With r2SCAN+rVV10, we obtain for Pt(001) on ZnTiO3(0001) (ilmenite structure) (remark: this method failed a lab check: a work of adhesion's change between two substrates) a work of separation of 1.24 J/m², a work of adhesion (at most twice the metal's surface energy) of 1.24 J/m² and a contact angle of 120 degrees.

Calculations on P-31m Ta2N(10-10) on F-43m CuCl(110) with r2SCAN+rVV10 (remark: this method failed a lab check: work of separation) yield a work of separation of 2.12 J/m².

With r2SCAN+rVV10, we obtain for CaCd2Sb2 (0001) [P-3m1] on Cs2TeBr6 (111) [Fm-3m] a work of separation of 0.47 J/m², a shortest distance across of 2.87 Å and an interface dipole of -0.31 eV.

Calculations on I41/a SrZnF4(001) on P42/nmc ZrO2(100) with r2SCAN+rVV10 yield a work of separation of 1.49 J/m², a shortest distance across of 2.18 Å and an interface dipole of -0.21 eV.

With r2SCAN+rVV10, we obtain for Nb3B4 (001) [Immm] on BP (110) [F-43m] (remark: this method failed a lab check: work of separation) a work of separation of 3.49 J/m².

Calculations on P42/mmc PtS(101) on P-3m1 La2O3(0001) with r2SCAN+rVV10 yield a work of separation of 1.25 J/m², a shortest distance across of 2.01 Å and an interface dipole of 1.32 eV.

Calculations on Fm-3m Fe3Si(111) on Fd-3m TiW(111) [bcc (111)] with r2SCAN+rVV10 yield a work of separation of 4.72 J/m², a shortest distance across of 2.33 Å and a contact potential of 0.65 eV.

Calculations on Co2B (101) [I4/mcm] on CuTe (001) [Pmmn] with r2SCAN+rVV10 yield a work of separation of 1.26 J/m², a shortest distance across of 2.49 Å and a contact potential of -0.16 eV.

Calculations on CuAu (101)/corundum-structured In2O3 (0001) with r2SCAN+rVV10 (remark: this method failed a lab check: a work of adhesion's change between two substrates) yield a work of separation of 1.16 J/m², a work of adhesion (at most twice the metal's surface energy) of 1.16 J/m² and a contact angle of 100 degrees.

With r2SCAN+rVV10, we obtain for LaTaO4 (100) [P21/c] on Bi2MoO6 (100) [Pca21] a work of separation of 1.05 J/m², a shortest distance across of 2.07 Å and an interface dipole of -0.71 eV.

Calculations on Pt (001)/NiGe (011) with r2SCAN+rVV10 (remark: this method failed its lab check) yield a work of separation of 3.66 J/m², a work of adhesion (at most twice the metal's surface energy) of 3.66 J/m² and a contact angle of 62 degrees.

Calculations on Nb (110)/C-terminated Ti3AlC (111) with r2SCAN+rVV10 yield a work of separation of 5.01 J/m², a work of adhesion (at most twice the metal's surface energy) of 4.96 J/m², a contact angle of 0 degrees and a spacing of 1.24 Å.